Al3AsS3 (Cm) / MACE-MPA-0 (machine-learned potential) (remark: without LO-TO splitting) / maximum zone-center phonon frequency (no LO-TO splitting): 478 cm^-1
Ti-Co-Ag-Ir compound Ti2Co4AgIr (P4/mmm) / MACE-MPA-0 (machine-learned potential) (remark: without LO-TO splitting) / maximum zone-center phonon frequency (no LO-TO splitting): 262 cm^-1